Calculated properties

## Ti4CrAlN2(11-20) surface (space group P-6m2, #187), 4.4 Å thick film
DFT-LDA results
net spin moment: 0.00 μ_B/atom

## NaTmS2O8 (space group P21/m), (010) surface, 10.3 Å film
HSE results
net spin moment: 0.17 μ_B/atom

## Co3Zn(10-10) surface (space group R-3m, #166), 4.3 Å thick film
GGA-PBEsol results
net spin moment: 1.21 μ_B/atom

## CoPtNi3Cu2Al7 (space group Amm2, #38)
GGA-PBEsol results
net spin moment: 0.02 μ_B/atom

## Sr2CoOsO6(100) surface (space group I4/m, #87), 5.5 Å thick film
r²SCAN results
net spin moment: 0.50 μ_B/atom

## TiPtCo2 (space group P2_1/m, #11)
GGA-PBEsol results
net spin moment: 0.45 μ_B/atom

## CsInVCl6(11-20) surface (space group P312, #149), 6.5 Å thick film
r2SCAN+rVV10 results
remark: not the ground state
net spin moment: 0.33 μ_B/atom

## YFe2Ge2 (space group I4/mmm), (100) surface, 5.9 Å film
HSE results
net spin moment: 0.99 μ_B/atom

## Fe2Pt2Pd5(010) surface (space group C2/m, #12), 5.7 Å thick film
r²SCAN results
net spin moment: 1.01 μ_B/atom

## Eu2Rh2Al8Si3Ge (space group I4mm, #107)
r²SCAN results
net spin moment: 0.86 μ_B/atom

## UCoP2 (space group P4/nmm)
r²SCAN results
net spin moment: 0.59 μ_B/atom

## LaFeSi2 (space group Cmcm), (100) surface, 8.2 Å film
GGA-PBEsol results
net spin moment: 0.19 μ_B/atom

## Nb4Mn5Al(110) surface (space group P4/mmm, #123), 6.4 Å thick film
HSE results
net spin moment: 0.98 μ_B/atom

## CoPt5(100) surface (space group Cmmm, #65), 7.7 Å thick film
GGA-PBEsol results
net spin moment: 0.54 μ_B/atom

## CeCuOTe (space group P4/nmm)
SOGGA results
net spin moment: 0.25 μ_B/atom

## MnCo8(001) surface (space group I4/mmm, #139), 6.9 Å thick film
HSE results
remark: doubtful: the cells may be in different spin or electronic states, so their differences needn't come from the stated change
net spin moment: 2.17 μ_B/atom